First-principles data

Ca$_{3}$Al$_{2}$O$_{6}$ (space group R-3, No. 148) by r2SCAN+rVV10 → shear modulus 55 GPa, Young's modulus 143 GPa; vs experimental value: Ca3Al2O6 (Pa-3): Young's modulus 145 GPa
HfRuGa(30-32) slab (space group P-62m, No. 189) by r²SCAN → work function 4.18 eV
NpPu$_{6}$O$_{12}$ (space group R-3, No. 148) by r²SCAN → largest atomic moment 4.10 μB, magnetisation 1.26 T, size of the spin polarisation at Fermi level 100 %, lead of parallel spins over the best other order 10 meV per magnetic atom
Fe$_{2}$CoB$_{2}$ (space group P4/mbm, No. 127) by r²SCAN → bulk modulus 243 GPa
BaPbGeO5 (space group C2/c) by r²SCAN → net magnetic moment 0.00 μB/atom
LaMg$_{2}$Bi$_{2}$(10-12) slab (space group P-3m1, No. 164) by r²SCAN → work function 3.57 eV
Ba3Ag8 (space group C2/m) by r²SCAN → density 7.00 g/cm³, energy above competing phases 29 meV/atom, cohesive energy 2.86 eV/atom, states at Fermi level 0.34 per eV per atom
Lu3In5O12 (space group Ia-3d) by HSE → computed least direct gap 3.23 eV
AgZnGaS3 (space group Cm), (20-1) surface by r2SCAN+rVV10 → surface energy 0.65 J/m2
Mg$_{2}$ZnP$_{2}$ (space group P3m1, No. 156) by PBEsol, with HSE06's band energies → acoustic phonons' share of the holes' resistance, to the nearest 5% 15 %, momentum relaxation time of holes 19 fs, hole mobility along c, where the crystal is tetragonal, trigonal or hexagonal 160 cm²/(V s), hole mobility from full matrix elements, along the best axis 160 cm²/(V s), size of the Seebeck coefficient with 10¹⁸ holes per cm³, by that model 410 μV/K, holes' density-of-states mass on HSE06's bands 0.72 mₑ
MnP-type PdSi (space group Pnma, No. 62) by linear response in PBEsol → electron-phonon coupling λ 0.33
K₃ThF₇ (space group Cm) by r²SCAN → volume 19.7 Å³/atom
La2MgNiO6 (space group C2/m) by r2SCAN+U → volume 11.4 Å³/atom
HfZr7 (space group Immm), (015) surface by r²SCAN → surface energy 1.94 J/m2
BiMnS$_{2}$Cl(101) slab (space group Pnma, No. 62) by r²SCAN → ionization energy 5.89 eV
Ca$_{2}$RhZn$_{6}$ (space group P-3m1, No. 164) by r²SCAN → phonon-limited resistivity at 300 K along the best direction in r2SCAN, with any correction for spin-orbit coupling 21.86 μΩ cm
Ni3ZnSi2 (space group P1) by r²SCAN → density 7.30 g/cm³, energy above competing phases 16 meV/atom, cohesive energy 4.56 eV/atom, states at Fermi level 0.32 per eV per atom
Y$_{2}$ZrO$_{5}$ (space group Pnma, No. 62) by Boltzmann equation in r2SCAN → share of the lattice thermal conductivity that is tunnelling between modes at 300 K by the Boltzmann equation in r2SCAN 10.01 %, ratio of the best direction's lattice thermal conductivity to the worst's at 300 K by the Boltzmann equation in r2SCAN 1.31, lattice thermal conductivity in its worst direction at 300 K by the Boltzmann equation in r2SCAN 5.85 W/(m K), mean width of the phonons, as a share of their frequency, at 300 K by the Boltzmann equation in r2SCAN 1.91 %, mean lattice thermal conductivity in r2SCAN at 300 K 6.76 W/(m K)
Sr$_{2}$ZnS$_{3}$(210) slab (space group Pnma, No. 62) by r2SCAN+rVV10 → ionization energy 4.70 eV
Li$_{2}$MgSiS$_{4}$ (space group Pmn2$_{1}$, No. 31) by r2SCAN's bands fitted to HSE06's (with spin-orbit coupling) → band gap of the bands used, in HSE06 with spin-orbit coupling 4.49 eV
Li$_{3}$YMg$_{4}$ (space group P4/mmm, No. 123) by r²SCAN → phonon-limited resistivity at 300 K along the best direction 14.01 μΩ cm
CuMg$_{4}$O$_{2}$(AsO$_{4}$)$_{2}$ (space group P-1, No. 2) by r2SCAN+U → shear modulus 39 GPa, Young's modulus 97 GPa
Bi$_{5}$Se$_{8}$ (space group F-43m, No. 216) by r2SCAN+rVV10 → density 6.49 g/cm³, energy above competing phases 115 meV/atom, cohesive energy 2.95 eV/atom, states at Fermi level 0.60 per eV per atom
ZnHfO$_{3}$ (space group R3c, No. 161) by r²SCAN → computed band gap 4.24 eV